Relaxed structures from a DFT study of an N vacancy near the interface of Al2SiO5 on GaN(0001)

They can include metastable forms and reference structures, such as a clean host or a free molecule. Learned potentials proposed many of the starting structures, and made any amorphous part.

A periodic cell (Al30Ga75H4N74O76Si15, net moment 1 μB), relaxed in HSE06:
274
Lattice="11.4785 0 0 -0.4415 11.47 0 0.5053 -0.5656 23.5528" pbc="T T T"
N 4.936 6.288 0.013
N 3.577 0.898 0.061
N 0.459 1.655 0.07
N 2.683 3.957 0.087
N 8.046 5.548 0.086
N 10.258 7.831 0.058
N 7.221 8.599 0.055
N 0.987 10.127 0.053
N 9.372 10.864 0.086
Ga 8.447 0.715 0.507
Ga 5.371 1.488 0.514
Ga 3.519 7.482 0.474
Ga 10.672 2.994 0.648
Ga 7.555 3.726 0.556
Ga 4.488 4.522 0.608
Ga 1.393 5.281 0.619
Ga 9.854 5.994 0.611
Ga 6.673 6.827 0.639
Ga 0.559 8.323 0.645
Ga 5.831 9.817 0.58
Ga 2.808 10.526 0.632
Ga 2.238 2.182 0.697
Ga 8.925 9.073 0.726
Ga -0.338 11.372 0.727
N 8.481 0.69 2.487
N 5.397 1.465 2.494
N 7.595 3.742 2.523
N 5.877 9.897 2.535
N 2.312 2.175 2.62
N 10.692 2.974 2.594
N 4.506 4.579 2.579
N 1.421 5.271 2.568
N 9.825 6.034 2.568
N 6.736 6.823 2.589
N 0.57 8.326 2.575
N 8.965 9.099 2.64
N 2.807 10.542 2.591
N -0.325 11.372 2.642
Ga 1.978 7.068 3.093
Ga 6.723 0.204 3.179
Ga 3.661 0.892 3.207
Ga 8.913 2.47 3.178
Ga 5.823 3.264 3.172
Ga 2.758 3.998 3.194
Ga 11.143 4.765 3.214
Ga 8.046 5.525 3.186
Ga 4.938 6.416 3.218
Ga 10.288 7.806 3.23
Ga 7.176 8.604 3.213
Ga 4.161 9.241 3.24
Ga 1.025 10.098 3.24
Ga 9.365 10.897 3.227
Ga 0.539 1.699 3.25
N 6.734 0.19 5.139
N 8.934 2.47 5.134
N 5.841 3.236 5.128
N 8.058 5.529 5.144
N 1.915 7.072 5.098
N 3.642 0.933 5.162
N 0.549 1.698 5.195
N 2.756 3.989 5.151
N 11.157 4.765 5.157
N 4.965 6.293 5.17
N 10.287 7.828 5.175
N 7.175 8.601 5.166
N 4.093 9.367 5.198
N 1.004 10.124 5.185
N 9.377 10.895 5.172
Ga 11.587 -0.089 5.826
Ga 8.497 0.696 5.795
Ga 5.403 1.459 5.781
Ga 2.321 2.213 5.808
Ga 10.701 2.982 5.784
Ga 7.607 3.742 5.768
Ga 4.519 4.511 5.776
Ga 1.454 5.291 5.76
Ga 9.83 6.038 5.773
Ga 6.729 6.808 5.78
Ga 3.658 7.575 5.807
Ga 0.588 8.332 5.793
Ga 8.946 9.102 5.795
Ga 5.855 9.877 5.809
Ga 2.765 10.627 5.831
N 8.508 0.693 7.744
N 5.393 1.466 7.729
N 10.708 2.981 7.734
N 7.61 3.737 7.721
N 4.513 4.514 7.729
N 1.449 5.286 7.718
N 9.841 6.041 7.715
N 6.719 6.804 7.728
N 8.945 9.098 7.748
N 11.579 -0.093 7.791
N 2.315 2.209 7.778
N 3.654 7.568 7.75
N 0.585 8.356 7.757
N 5.844 9.875 7.759
N 2.757 10.622 7.794
Ga 11.168 4.766 8.342
Ga 8.063 5.537 8.307
Ga 10.292 7.827 8.349
Ga 6.729 0.204 8.35
Ga 3.65 0.93 8.41
Ga 0.534 1.7 8.387
Ga 8.948 2.48 8.371
Ga 5.831 3.252 8.363
Ga 2.759 4.013 8.382
Ga 4.955 6.285 8.399
Ga 1.899 7.061 8.385
Ga 7.171 8.586 8.368
Ga 4.081 9.334 8.428
Ga 9.361 10.873 8.42
Ga 0.999 10.137 8.462
N 8.083 5.549 10.232
N 6.721 0.233 10.273
N 8.96 2.497 10.332
N 5.823 3.27 10.31
N 11.179 4.759 10.296
N 1.902 7.058 10.317
N 10.319 7.815 10.287
N 7.154 8.573 10.308
N 3.648 0.923 10.38
N 0.513 1.697 10.352
N 2.746 4.011 10.354
N 4.948 6.262 10.358
N 4.08 9.303 10.382
N 9.318 10.865 10.399
N 0.985 10.174 10.479
Ga 9.842 6.042 10.841
Ga 5.413 1.473 10.938
Ga 2.296 2.21 10.881
Ga 7.608 3.797 10.851
Ga 6.728 6.78 10.885
Ga 0.589 8.327 10.937
Ga 5.854 9.889 10.9
Ga 11.495 -0.058 11.04
Ga 8.45 0.722 10.959
Ga 10.712 3.012 10.967
Ga 4.505 4.51 11.037
Ga 1.439 5.305 10.953
Ga 8.925 9.022 10.994
Ga 3.644 7.525 11.105
Ga 2.821 10.598 11.106
H 9.057 8.667 12.48
O 6.002 10.349 12.614
O 2.24 2.093 12.743
O 7.58 3.83 12.699
O 9.799 5.673 12.687
O 6.853 6.405 12.671
O 0.956 8.193 12.748
O 8.351 1.092 12.829
O 5.461 1.827 12.799
O 11.089 0.383 12.895
O 11.114 3.165 12.875
O 4.161 4.164 12.911
O 1.183 5.46 12.854
O 3.561 7.076 12.882
O 3.29 10.47 12.88
Al 7.118 2.268 13.415
Al 0.62 1.783 13.508
Al 11.14 4.837 13.482
Al 8.203 5.432 13.495
Al 3.869 2.244 13.597
Al 2.154 6.653 13.783
Al 9.509 0.192 13.879
O 8.147 10.098 13.997
Si 6.461 10.079 14.094
Si 0.555 8.822 14.179
Al 6.366 7.042 14.272
Si 4.28 4.768 14.44
Si 2.869 10.809 14.379
O 10.5 8.887 14.479
O 1.341 10.2 14.451
O 8.139 7.039 14.605
O 5.959 8.647 14.614
O 3.458 0.908 14.654
O 5.558 5.607 14.832
Al 8.839 8.639 14.839
O 8.764 4.487 14.872
O 7.121 2.401 15.088
O 4.099 3.255 15.129
O 2.95 5.506 15.093
O 1.159 7.537 15.066
O 6.492 -0.294 15.171
O 0.783 1.718 15.18
O 11.191 5.258 15.258
O 9.72 0.757 15.461
O 3.559 10.291 15.836
Si 9.768 4.764 16.028
Al 0.1 6.763 16.42
O 8.604 9.241 16.406
Al 1.077 0.854 16.579
Si 6.683 2.433 16.581
Al 5.619 -0.385 16.65
Al 3.66 2.386 16.727
O 5.32 1.51 16.836
O 10.099 3.385 16.863
O 0.777 10.606 16.885
Al 9.486 1.335 17.016
O 1.739 3.518 16.971
Al 2.761 5.028 16.953
O 9.699 6.117 16.957
O 6.594 3.879 17.233
O 2.703 0.995 17.303
O 1.464 6.187 17.402
O 11.171 8.168 17.374
Al 2.66 10.649 17.383
O 7.777 1.605 17.541
Al 11.692 3.248 17.713
O 3.995 3.875 17.734
O 3.892 6.609 17.689
O 6.707 6.768 17.754
Si 8.143 9.692 17.827
O 6.532 10.126 17.776
O 11.296 1.392 17.881
Si 0.4 9.435 17.959
O 9.367 -0.289 18.229
Al 8.431 6.724 18.229
O 2.03 9.061 18.176
O 4.214 10.8 18.209
Al 2.413 7.329 18.424
Si 5.312 6.892 18.528
Al 5.54 4.074 18.597
O 8.451 8.435 18.807
O 11.302 4.078 19.188
Al 5.434 10.054 19.225
O 11.246 10.195 19.199
Al 10.747 0.145 19.253
O 8.821 5.297 19.27
O 4.962 8.296 19.283
Al 7.515 1.723 19.403
O 9.142 2.529 19.47
O 5.358 5.577 19.555
O 6.177 2.816 19.652
Si 9.743 4.074 19.671
O 7.071 0.072 19.987
O 2.054 6.959 20.023
O 10.669 0.889 20.907
O 5.331 10.007 21.096
O 1.723 -0.389 21.317
O 1.399 2.55 21.32
O 10.093 3.803 21.299
O 2.302 4.703 21.276
O 9.367 7.305 21.304
O 7.635 1.974 21.358
O 4.586 2.585 21.426
O 0.251 6.008 21.436
O 6.325 7.484 21.368
O 2.916 9.033 21.377
O 8.012 9.837 21.353
Al 9.414 2.13 21.54
Si 6.209 2.922 21.532
O 6.644 4.471 21.53
Al 5.632 5.868 21.504
Si 2.368 6.333 21.459
O 4.014 6.662 21.516
Al 4.587 8.419 21.541
O 0.227 8.629 21.468
Si 6.732 10.786 21.494
Al 0.436 4.214 21.562
Al 7.906 8.125 21.714
Al 0.814 0.976 21.77
Al 3.029 3.192 21.795
Si 1.509 9.579 21.833
Si 10.855 7.301 21.856
H 4.031 0.32 22.595
H 8.512 4.994 22.621
H 9.884 10.222 22.622
N 7.159 -0.356 23.266
N 2.223 6.5 23.296
N 9.448 1.921 23.436
N 6.29 2.687 23.439
N 11.667 4.157 23.507
N 4.604 8.696 23.537

A periodic cell (Al30Ga75H4N74O76Si15, charge -1), relaxed in HSE06:
274
Lattice="11.4785 0 0 -0.4415 11.47 0 0.5053 -0.5656 23.5528" pbc="T T T"
N 4.901 6.325 0.032
N 10.233 7.825 0.045
N 4.079 9.232 0.039
N 3.57 0.888 0.081
N 0.458 1.654 0.074
N 2.681 3.962 0.082
N 8.029 5.549 0.086
N 7.208 8.609 0.071
N 0.98 10.129 0.06
N 9.366 10.865 0.095
Ga 8.436 0.708 0.521
Ga 5.36 1.496 0.529
Ga 7.545 3.731 0.565
Ga 4.482 4.555 0.626
Ga 1.38 5.286 0.6
Ga 9.843 5.992 0.605
Ga 0.541 8.317 0.622
Ga 5.812 9.814 0.613
Ga 2.24 2.188 0.703
Ga 10.669 2.992 0.653
Ga 6.653 6.833 0.656
Ga 3.426 7.456 0.667
Ga 8.918 9.07 0.732
Ga 2.803 10.51 0.672
Ga -0.34 11.371 0.736
N 8.492 0.7 2.498
N 5.4 1.484 2.507
N 7.597 3.745 2.531
N 2.328 2.176 2.627
N 10.692 2.969 2.598
N 4.514 4.636 2.597
N 1.396 5.237 2.554
N 9.833 6.029 2.565
N 6.788 6.83 2.597
N 0.532 8.338 2.558
N 8.975 9.11 2.646
N 5.913 9.933 2.551
N 2.837 10.511 2.624
N -0.31 11.377 2.65
Ga 1.999 7.072 2.925
Ga 6.732 0.224 3.188
Ga 3.67 0.876 3.213
Ga 8.916 2.475 3.181
Ga 5.814 3.298 3.177
Ga 2.77 4.017 3.187
Ga 11.144 4.761 3.212
Ga 8.061 5.529 3.188
Ga 10.288 7.806 3.226
Ga 7.191 8.617 3.217
Ga 1.04 10.084 3.236
Ga 9.377 10.903 3.229
Ga 0.552 1.705 3.25
Ga 4.965 6.545 3.255
Ga 4.235 9.158 3.273
N 1.944 7.083 5.036
N 8.946 2.479 5.142
N 5.852 3.242 5.137
N 6.748 0.203 5.153
N 3.651 0.942 5.171
N 0.559 1.704 5.199
N 2.77 3.997 5.151
N 11.168 4.77 5.16
N 8.074 5.534 5.153
N 4.993 6.293 5.212
N 10.298 7.831 5.177
N 7.191 8.61 5.178
N 4.112 9.39 5.24
N 1.015 10.129 5.187
N 9.389 10.902 5.178
Ga 1.474 5.316 5.727
Ga 0.123 -0.086 5.822
Ga 8.51 0.705 5.798
Ga 5.412 1.467 5.783
Ga 2.332 2.225 5.802
Ga 10.714 2.991 5.783
Ga 7.616 3.749 5.769
Ga 4.532 4.521 5.776
Ga 9.845 6.043 5.772
Ga 6.747 6.816 5.792
Ga 3.67 7.583 5.791
Ga 0.616 8.325 5.763
Ga 8.962 9.107 5.795
Ga 5.871 9.887 5.821
Ga 2.778 10.633 5.831
N 5.404 1.472 7.737
N 10.72 2.987 7.738
N 7.621 3.744 7.728
N 4.523 4.518 7.737
N 1.462 5.298 7.704
N 9.853 6.046 7.719
N 6.737 6.813 7.745
N 0.6 8.359 7.744
N 11.59 -0.087 7.793
N 8.521 0.701 7.751
N 2.325 2.218 7.78
N 3.663 7.574 7.751
N 8.96 9.106 7.754
N 5.863 9.883 7.776
N 2.765 10.632 7.803
Ga 11.185 4.774 8.332
Ga 8.077 5.543 8.31
Ga 10.309 7.833 8.341
Ga 6.741 0.212 8.354
Ga 3.659 0.937 8.41
Ga 0.546 1.705 8.383
Ga 8.96 2.488 8.37
Ga 5.841 3.259 8.363
Ga 2.767 4.023 8.373
Ga 4.965 6.293 8.392
Ga 1.911 7.068 8.378
Ga 7.188 8.594 8.376
Ga 4.092 9.34 8.42
Ga 9.374 10.88 8.419
Ga 1.01 10.138 8.454
N 8.095 5.555 10.238
N 6.732 0.242 10.28
N 8.971 2.503 10.335
N 5.833 3.276 10.314
N 11.191 4.766 10.293
N 1.911 7.065 10.316
N 10.33 7.821 10.284
N 7.167 8.58 10.32
N 3.657 0.929 10.384
N 0.523 1.702 10.354
N 2.754 4.018 10.352
N 4.958 6.269 10.36
N 4.09 9.309 10.381
N 9.328 10.872 10.402
N 0.993 10.178 10.479
Ga 9.854 6.048 10.836
Ga 5.421 1.479 10.938
Ga 2.305 2.218 10.879
Ga 7.617 3.802 10.85
Ga 1.45 5.313 10.949
Ga 6.738 6.785 10.885
Ga 0.598 8.332 10.934
Ga 5.863 9.896 10.901
Ga 11.505 -0.053 11.039
Ga 8.462 0.729 10.961
Ga 10.723 3.019 10.962
Ga 4.513 4.517 11.034
Ga 8.94 9.029 10.996
Ga 3.654 7.532 11.102
Ga 2.83 10.601 11.101
H 9.087 8.677 12.482
O 5.997 10.357 12.618
O 2.243 2.103 12.743
O 7.588 3.835 12.7
O 9.808 5.678 12.686
O 6.861 6.407 12.674
O 0.951 8.191 12.749
O 8.357 1.099 12.834
O 5.465 1.832 12.8
O 11.092 0.389 12.899
O 11.119 3.169 12.875
O 4.167 4.168 12.91
O 1.192 5.463 12.852
O 3.563 7.084 12.881
O 3.289 10.457 12.878
Al 7.121 2.274 13.414
Al 0.625 1.787 13.507
Al 11.15 4.841 13.479
Al 8.212 5.436 13.492
Al 3.873 2.246 13.597
Al 2.159 6.656 13.784
Al 9.512 0.199 13.888
O 8.149 10.103 13.99
Si 6.463 10.082 14.095
Si 0.555 8.821 14.18
Al 6.374 7.04 14.275
Si 4.28 4.768 14.441
O 1.34 10.2 14.447
Si 2.871 10.805 14.375
O 10.502 8.89 14.486
O 3.459 0.903 14.641
O 8.147 7.043 14.607
O 5.967 8.646 14.61
O 5.559 5.608 14.832
Al 8.839 8.647 14.842
O 8.764 4.489 14.871
O 7.112 2.401 15.086
O 4.093 3.256 15.129
O 2.952 5.51 15.092
O 1.159 7.537 15.067
O 6.49 -0.298 15.177
O 0.785 1.715 15.179
O 11.195 5.254 15.254
O 9.718 0.758 15.475
O 3.557 10.287 15.833
Si 9.773 4.758 16.024
Al 0.101 6.758 16.424
O 8.599 9.269 16.398
Al 1.064 0.835 16.573
Si 6.668 2.425 16.579
Al 5.62 -0.383 16.661
Al 3.638 2.393 16.735
O 5.301 1.509 16.828
O 10.106 3.375 16.849
O 0.774 10.59 16.878
Al 9.473 1.337 17.033
O 1.752 3.515 16.967
Al 2.773 5.037 16.965
O 9.706 6.109 16.956
O 6.59 3.871 17.227
O 2.691 0.987 17.295
O 1.462 6.184 17.405
O 11.164 8.164 17.372
Al 2.657 10.643 17.38
O 7.752 1.584 17.533
Al 11.7 3.235 17.703
O 3.996 3.871 17.741
O 3.883 6.581 17.686
O 6.715 6.749 17.717
Si 8.133 9.695 17.826
O 6.527 10.138 17.781
O 11.299 1.381 17.877
Si 0.397 9.427 17.961
O 9.357 -0.289 18.242
Al 8.427 6.708 18.229
O 2.027 9.053 18.175
O 4.205 10.801 18.212
Al 2.416 7.322 18.439
Si 5.324 6.879 18.505
Al 5.546 4.074 18.6
O 8.443 8.425 18.787
O 11.296 4.053 19.175
O 4.973 8.294 19.207
Al 5.418 10.036 19.232
O 11.24 10.194 19.194
Al 10.74 0.144 19.262
O 8.818 5.272 19.258
Al 7.504 1.714 19.407
O 9.14 2.5 19.418
O 5.381 5.58 19.54
O 6.176 2.818 19.654
Si 9.736 4.042 19.659
O 7.029 0.073 20.002
O 2.01 6.955 20.028
O 10.663 0.88 20.916
O 5.313 9.979 21.106
O 1.709 -0.404 21.316
O 1.395 2.543 21.315
O 10.072 3.758 21.283
O 2.282 4.705 21.256
O 9.332 7.344 21.291
O 7.636 1.986 21.353
O 4.578 2.587 21.42
O 11.6 5.964 21.379
O 6.306 7.502 21.386
O 2.91 9.022 21.391
O 7.995 9.853 21.354
Si 6.199 2.929 21.542
O 6.624 4.479 21.539
Si 2.399 6.335 21.45
O 4.021 6.663 21.466
O 0.221 8.61 21.471
Si 6.703 10.783 21.506
Al 9.407 2.106 21.569
Al 0.414 4.215 21.553
Al 5.625 5.886 21.552
Al 4.57 8.413 21.649
Al 7.882 8.145 21.739
Al 0.817 0.971 21.776
Al 3.021 3.2 21.792
Si 10.821 7.286 21.838
Si 1.499 9.565 21.843
H 4.023 0.297 22.616
H 8.491 4.995 22.621
H 9.879 10.222 22.631
N 2.178 6.501 23.23
N 7.14 -0.352 23.274
N 6.278 2.695 23.444
N 9.437 1.915 23.453
N 11.65 4.149 23.495

A periodic cell (Al30Ga75H4N74O76Si15, charge -2, net moment 1 μB), relaxed in HSE06:
274
Lattice="11.4785 0 0 -0.4415 11.47 0 0.5053 -0.5656 23.5528" pbc="T T T"
N 4.902 6.327 0.025
N 10.234 7.822 0.034
N 4.082 9.236 0.025
N 0.982 10.126 0.049
N 3.572 0.889 0.07
N 0.461 1.652 0.066
N 2.683 3.961 0.073
N 8.031 5.547 0.078
N 7.21 8.607 0.063
N 9.368 10.864 0.085
Ga 8.437 0.704 0.524
Ga 5.362 1.495 0.523
Ga 7.546 3.729 0.569
Ga 4.484 4.553 0.621
Ga 1.381 5.286 0.594
Ga 9.844 5.99 0.602
Ga 0.544 8.313 0.616
Ga 5.814 9.814 0.61
Ga 2.242 2.188 0.699
Ga 10.674 2.99 0.655
Ga 6.655 6.832 0.656
Ga 3.428 7.463 0.677
Ga 8.922 9.069 0.727
Ga 2.805 10.511 0.667
Ga -0.338 11.368 0.732
N 8.493 0.696 2.495
N 5.402 1.482 2.498
N 7.598 3.744 2.528
N 1.398 5.236 2.544
N 5.915 9.928 2.545
N 2.329 2.174 2.62
N 10.694 2.967 2.594
N 4.516 4.629 2.588
N 9.834 6.028 2.559
N 6.787 6.828 2.593
N 0.538 8.332 2.55
N 8.978 9.107 2.639
N 2.837 10.51 2.615
N -0.309 11.374 2.643
Ga 2.009 7.067 2.929
Ga 6.733 0.221 3.187
Ga 3.673 0.875 3.211
Ga 8.917 2.472 3.183
Ga 5.815 3.293 3.177
Ga 2.771 4.015 3.187
Ga 11.147 4.76 3.212
Ga 8.062 5.527 3.19
Ga 10.292 7.803 3.225
Ga 7.194 8.614 3.218
Ga 1.042 10.08 3.235
Ga 9.38 10.9 3.231
Ga 0.553 1.702 3.251
Ga 4.96 6.538 3.259
Ga 4.234 9.156 3.267
N 1.947 7.08 5.032
N 8.948 2.476 5.141
N 5.854 3.24 5.135
N 2.772 3.995 5.148
N 6.75 0.2 5.151
N 3.654 0.939 5.167
N 0.561 1.701 5.197
N 11.171 4.768 5.158
N 8.078 5.532 5.152
N 4.998 6.289 5.215
N 10.3 7.828 5.174
N 7.193 8.607 5.176
N 4.114 9.386 5.234
N 1.016 10.125 5.183
N 9.392 10.898 5.177
Ga 1.476 5.315 5.73
Ga 0.126 -0.089 5.826
Ga 8.512 0.701 5.8
Ga 5.414 1.464 5.784
Ga 2.335 2.222 5.804
Ga 10.716 2.988 5.785
Ga 7.618 3.747 5.771
Ga 4.534 4.518 5.779
Ga 9.848 6.042 5.776
Ga 6.751 6.813 5.795
Ga 3.672 7.58 5.793
Ga 0.618 8.321 5.766
Ga 8.965 9.104 5.799
Ga 5.872 9.885 5.821
Ga 2.78 10.63 5.831
N 5.405 1.47 7.739
N 10.721 2.987 7.741
N 7.622 3.744 7.731
N 4.524 4.517 7.74
N 1.463 5.297 7.708
N 9.855 6.047 7.725
N 6.738 6.813 7.75
N 0.601 8.357 7.748
N 11.591 -0.089 7.798
N 8.522 0.698 7.755
N 2.326 2.215 7.781
N 3.665 7.573 7.753
N 8.961 9.104 7.758
N 5.863 9.882 7.777
N 2.766 10.63 7.803
Ga 11.187 4.772 8.337
Ga 8.079 5.542 8.314
Ga 10.311 7.834 8.349
Ga 6.742 0.211 8.357
Ga 3.659 0.935 8.412
Ga 0.548 1.703 8.389
Ga 8.961 2.486 8.373
Ga 5.842 3.256 8.365
Ga 2.768 4.019 8.376
Ga 4.967 6.292 8.394
Ga 1.913 7.068 8.382
Ga 7.189 8.594 8.378
Ga 4.092 9.339 8.424
Ga 9.376 10.878 8.428
Ga 1.011 10.136 8.461
N 8.095 5.556 10.245
N 6.733 0.24 10.287
N 8.971 2.502 10.341
N 5.835 3.275 10.318
N 11.191 4.765 10.302
N 1.916 7.063 10.324
N 10.334 7.82 10.297
N 7.169 8.579 10.323
N 3.658 0.927 10.391
N 0.523 1.698 10.365
N 2.756 4.014 10.358
N 4.96 6.268 10.366
N 4.093 9.307 10.389
N 9.329 10.868 10.417
N 0.997 10.175 10.494
Ga 9.855 6.047 10.841
Ga 5.42 1.479 10.939
Ga 2.305 2.215 10.883
Ga 7.618 3.801 10.85
Ga 1.453 5.31 10.95
Ga 6.737 6.786 10.889
Ga 0.605 8.331 10.941
Ga 5.866 9.895 10.902
Ga 8.463 0.729 10.967
Ga 10.723 3.017 10.966
Ga 4.514 4.515 11.033
Ga 8.94 9.025 11.005
Ga 11.506 -0.056 11.053
Ga 3.659 7.531 11.108
Ga 2.833 10.601 11.108
H 9.052 8.652 12.492
O 5.997 10.347 12.624
O 7.585 3.842 12.703
O 9.808 5.683 12.698
O 6.86 6.415 12.683
O 8.351 1.106 12.845
O 5.46 1.835 12.806
O 2.241 2.111 12.754
O 0.967 8.184 12.766
O 11.086 0.395 12.919
O 11.115 3.173 12.889
O 4.167 4.174 12.918
O 1.196 5.467 12.86
O 3.571 7.093 12.895
O 3.297 10.466 12.89
Al 7.114 2.281 13.411
Al 0.623 1.793 13.513
Al 11.154 4.846 13.477
Al 8.208 5.44 13.494
Al 3.87 2.258 13.601
Al 2.153 6.676 13.779
Al 9.507 0.215 13.9
O 8.147 10.117 14.002
Si 6.461 10.088 14.102
Si 0.558 8.828 14.189
Al 6.374 7.048 14.283
Si 4.275 4.781 14.443
Si 2.871 10.817 14.381
O 10.503 8.901 14.486
O 1.34 10.211 14.452
O 8.148 7.053 14.616
O 5.973 8.654 14.632
O 3.455 0.916 14.654
O 5.553 5.62 14.843
Al 8.839 8.657 14.839
O 8.742 4.499 14.884
O 7.093 2.408 15.084
O 4.085 3.269 15.136
O 2.948 5.523 15.097
O 1.157 7.546 15.084
O 6.482 -0.289 15.18
O 0.78 1.716 15.188
O 11.189 5.257 15.256
O 9.708 0.769 15.492
O 3.552 10.295 15.841
Si 9.766 4.763 16.023
Al 0.099 6.756 16.43
O 8.613 9.279 16.401
Al 1.05 0.817 16.571
Si 6.646 2.427 16.575
Al 5.612 -0.373 16.663
Al 3.608 2.4 16.732
O 5.279 1.515 16.828
O 10.106 3.373 16.836
O 0.767 10.576 16.879
Al 9.46 1.363 17.045
O 1.763 3.513 16.951
Al 2.778 5.044 16.959
O 9.705 6.11 16.96
O 6.58 3.873 17.227
O 2.673 0.982 17.302
O 1.462 6.181 17.409
O 11.162 8.153 17.392
Al 2.652 10.644 17.387
O 7.726 1.575 17.522
Al 11.706 3.229 17.681
O 3.988 3.872 17.749
O 3.882 6.584 17.682
O 6.717 6.75 17.715
Si 8.133 9.7 17.826
O 6.525 10.138 17.777
O 11.3 1.38 17.874
Si 0.392 9.422 17.971
O 9.346 -0.281 18.25
Al 8.428 6.708 18.231
O 2.024 9.053 18.186
O 4.202 10.805 18.216
Al 2.415 7.32 18.441
Si 5.325 6.878 18.501
Al 5.539 4.072 18.602
O 8.44 8.428 18.783
O 11.3 4.052 19.149
O 4.971 8.295 19.197
Al 5.418 10.037 19.228
O 11.23 10.198 19.194
Al 10.734 0.151 19.259
O 8.821 5.266 19.253
Al 7.508 1.716 19.398
O 9.147 2.495 19.355
O 5.38 5.58 19.534
O 6.18 2.818 19.649
Si 9.742 4.03 19.635
O 7.024 0.08 19.999
O 2.007 6.948 20.028
O 10.661 0.882 20.913
O 5.314 9.978 21.096
O 2.283 4.703 21.246
O 1.706 -0.409 21.305
O 7.656 2.002 21.333
O 1.399 2.54 21.303
O 10.078 3.736 21.258
O 9.331 7.351 21.278
O 7.993 9.852 21.339
O 4.582 2.594 21.409
O 11.574 5.951 21.36
Si 2.41 6.331 21.448
O 6.308 7.504 21.375
O 2.911 9.023 21.377
Si 6.205 2.934 21.536
Al 0.414 4.213 21.548
O 6.628 4.484 21.529
O 4.027 6.664 21.455
O 0.225 8.602 21.458
Si 6.703 10.783 21.5
Al 9.415 2.098 21.588
Al 5.629 5.889 21.563
Al 4.57 8.415 21.646
Al 7.882 8.147 21.735
Al 0.82 0.969 21.771
Al 3.023 3.198 21.786
Si 10.819 7.28 21.828
Si 1.499 9.56 21.835
H 4.026 0.298 22.605
H 8.491 4.99 22.614
H 9.882 10.225 22.621
N 2.176 6.499 23.216
N 7.142 -0.35 23.261
N 6.282 2.694 23.429
N 9.44 1.912 23.458
N 11.65 4.145 23.484
